{"formula": "ordered GaP0.5Sb0.5", "sg": "P3m1", "case": "(11-20) slab, 4.1 Å thin film", "xc": "r2SCAN+rVV10", "E_surf [J/m²]": 0.54}
{"formula": "V4TaS8", "sg": "C2/m", "xc": "DFT (PBEsol)", "remark": "doubtful: it relaxed to a cell whose proportions differ from the given one's by over 8%", "average volume per atom [Å^3/atom]": 16.1}
{"formula": "CuTa4Te4Se4", "sg": "I-4m2", "case": "point defect Nb_Ta, on 1 of 8 sublattice sites", "xc": "optPBE-vdW", "DOS within ~0.4 eV of EF [states/eV per atom]": 0.683}
{"formula": "MnSr2Si2O7", "sg": "P-421m", "case": "point defect V_Si^0, supercell size: 48 atoms", "xc": "hybrid DFT (HSE06)", "theoretical gap between the highest occupied and lowest unoccupied levels [eV]": 1.286, "total spin moment ms of the cell [Bohr magnetons]": 16, "maximum site-projected spin moment [Bohr magnetons]": 3.433}
{"formula": "Sn3Au2", "sg": "R-3c", "case": "(10-11) slab, 8.8 Å thin film", "xc": "DFT (r2SCAN)", "E_surf [J/m²]": 0.47}
{"formula": "Hg2MgSe3", "sg": "Cm", "xc": "DFT (PBEsol)", "Hill shear modulus [GPa]": 13.85, "Hill-averaged Young's modulus [GPa]": 38.00, "highest phonon frequency at q = 0 for the cell used in the calculation [cm^-1]": 270.6, "Poisson's ratio (Voigt–Reuss–Hill average)": 0.372, "polycrystalline longitudinal sound velocity [km/s]": 3.216, "S-wave velocity of the polycrystalline material [km/s]": 1.453}
{"formula": "Zn3Se2Te", "sg": "P3m1", "xc": "DFT (r2SCAN)", "unit-cell parameter a [Å]": 4.118, "lattice parameter c [Å]": 10.06}
{"formula": "Ni4TaZrSi4", "sg": "Cmmm", "xc": "HISS", "DOS within ~0.4 eV of EF [states/eV per atom]": 0.323, "alloy formation enthalpy from the I4/mmm parent compounds TaNi2Si2 and ZrNi2Si2 [meV/atom]": 10.77}
{"formula": "Sc2N", "sg": "I41/amd", "case": "(001) surface, 4.7 Å film", "xc": "DFT (LDA)", "work function [eV]": 2.30}
{"formula": "Cu4Pt2La3", "case": "(001) thin film, ~8 Å slab cut parallel to {10-11} of the hexagonal parent structure, with Ni occupying the outermost Cu sites", "xc": "DFT (PBEsol)", "DOS within ~0.2 eV of EF [states/eV per atom]": 0.447}
{"formula": "SnRu", "sg": "Pm-3m", "case": "point defect H_i^0, 32-atom host supercell, Sn-rich regime", "xc": "DFT (r2SCAN)", "formation enthalpy [eV]": 1.19}
{"formula": "ZnCuTi6", "sg": "P4/mmm", "case": "point defect Cu_Zn^0, 32-atom supercell, referenced to the pure elements", "xc": "DFT (r2SCAN)", "formation enthalpy [eV]": 0.59}
{"formula": "Y2SiSe", "sg": "I41/amd", "xc": "DFT (PBEsol)", "average volume per atom [Å^3/atom]": 23.6}
{"formula": "CaLa2Ni2", "sg": "Cmmm", "case": "(100) surface, 4.1 Å film", "xc": "hybrid DFT (HSE06)", "remark": "doubtful: it includes the strain energy of another functional's geometry", "E_surf [J/m²]": 0.77}
{"formula": "In2AuLa6", "sg": "P-62m", "xc": "DFT (PBEsol)", "DOS within ~0.4 eV of EF [states/eV per atom]": 1.206}
{"formula": "AlWTaTi", "sg": "P4mm", "case": "(110) slab, 6.9 Å thin film", "xc": "optB88-vdW", "remark": "doubtful: it includes the strain energy of another functional's geometry", "E_surf [J/m²]": 2.40}
{"formula": "Ti7Cu3Al4", "sg": "P4mm", "xc": "r2SCAN-L", "DOS within ~0.4 eV of EF [states/eV per atom]": 0.956}
{"formula": "Rb2LiTiCl6", "sg": "P-3m1", "case": "neutral Rb vacancy, 30-atom cell", "xc": "hybrid DFT (HSE06)", "theoretical largest eigenvalue gap in the neighborhood of the Fermi level [eV]": 1.974, "theoretical gap between the highest occupied and lowest unoccupied levels [eV]": 0.000, "total spin moment ms of the cell [Bohr magnetons]": 2, "maximum site-projected spin moment [Bohr magnetons]": 0.618}
{"formula": "NiAs-type SnIr", "case": "point defect Sb_Ir, doped with 16.7% antimony", "xc": "r2SCAN+D3(BJ)-ATM", "DOS within ~0.4 eV of EF [states/eV per atom]": 0.452}
{"formula": "WNi4", "sg": "C2/m", "xc": "PBEsol+DMFT", "largest long-lived d-shell local moment in the paramagnetic state [Bohr magnetons]": 0.341, "instantaneous d-shell moment (maximum over sites) [Bohr magnetons]": 1.057, "ratio of the quasiparticle effective mass to the band mass": 2.069}
{"formula": "MnNbAs", "sg": "P-62m", "xc": "hybrid DFT (HSE06)", "remark": "not the ground state; doubtful: it includes the strain energy of another functional's geometry", "E_f [eV atom⁻¹]": -0.34}
{"formula": "IrZnGa4", "sg": "I4/mcm", "case": "neutral Ga-on-Ir antisite, 24-atom cell, from the pure elements", "xc": "r2SCAN+SOC", "formation enthalpy [eV]": 1.75}
{"formula": "Al2Cu4HfCa", "sg": "P-6m2", "case": "point defect Ca_Hf^0, 32-atom supercell, referenced to the pure elements", "xc": "GAM", "remark": "doubtful: it includes the strain energy of another functional's geometry", "formation enthalpy [eV]": 1.86}
{"formula": "AuRbSe", "sg": "Cmcm", "case": "point defect Hg_Au, on 1 of 8 sublattice sites", "xc": "DFT (r2SCAN)", "total spin moment ms of the cell [Bohr magnetons]": 1, "maximum site-projected spin moment [Bohr magnetons]": 0.215}